formula & symmetry & theory & remark & result \\
\hline
Lu2O3 & R-3c & r²SCAN & - & harmonic average of the effective mass of holes over crystal directions 1.461 m₀; Γ-point frequency of the computational cell's topmost phonon branch 614.7 cm-1 \\
KNaSbNbO6 & F-43m & r²SCAN & doubtful & harmonic average of the effective mass of holes over crystal directions 1.458 m₀ \\
Ge$_2$NBr & No. 31 & optB88-vdW & - & harmonic average of the effective mass of holes over crystal directions 0.466 m₀ \\
SrCaHfGeO6 & F-43m & PBEsol & doubtful & harmonic average of the effective mass of holes over crystal directions 1.135 m₀ \\
Pb3S2Se & P-3m1 & PBE & doubtful & harmonic average of the effective mass of holes over crystal directions 0.131 m₀ \\
Li$_{18}$SbAs$_5$ & No. 189 & AM05 & - & harmonic average of the effective mass of holes over crystal directions 0.465 m₀; Li$_3$Sb–Li$_3$As mixing energy (P63/mmc endmembers as reference) 6.563 meV atom⁻¹ \\
Li2ZnSi2O6 & P2 & PBE & - & harmonic average of the effective mass of holes over crystal directions 2.362 m₀ \\
AgLiH4N2 & Fdd2 & PBEsol & doubtful & harmonic average of the effective mass of holes over crystal directions 1.545 m₀ \\
HfGeO$_4$ & No. 14 & PBEsol & - & harmonic average of the effective mass of holes over crystal directions 1.804 m₀; G$_{Hill}$ 112.5 GPa; Young's modulus (Voigt–Reuss–Hill average) 289.1 GPa; Γ-point frequency of the computational cell's topmost phonon branch 797.6 cm-1; ν (Hill average) 0.285; longitudinal wave velocity of the polycrystalline aggregate 6.820 km/s \\
ScInGaN$_3$ & No. 156 & LDA & - & harmonic average of the effective mass of holes over crystal directions 0.673 m₀ \\
WSSe & No. 8 & rev-vdW-DF2 & - & harmonic average of the effective mass of holes over crystal directions 0.806 m₀ \\
ordered Sc$_{0.5}$Ga$_{0.5}$YN$_2$ & No. 6 & LDA & - & harmonic average of the effective mass of holes over crystal directions 0.915 m₀ \\